{"compound": "LuHOSe", "space_group": "P21/m", "system": "(010) surface, 3.9 Å film", "method": "PBEsol", "ionization potential [eV]": 5.0}
{"compound": "InAlPAs", "space_group": "I212121", "system": "Ge-for-Al substitution, sublattice concentration 1/8", "method": "PBEsol", "substitution energy [eV]": 1.7}
{"compound": "Ca2Cu2AsSb", "space_group": "P-6m2", "system": "(11-20) surface, 6.4 Å film", "method": "PBEsol", "ionization potential [eV]": 4.2}
{"compound": "alpha-Zn3P2", "space_group": "P42/nmc", "system": "Sb substituting for Zn (site 3 of 3), 1 in 24", "method": "r²SCAN", "lattice constant a [Å]": 8.073, "lattice constant c [Å]": 11.51, "mean distance from the doped site to its 3 nearest neighbours [Å]": 2.662, "change in volume per atom [%]": 2.575}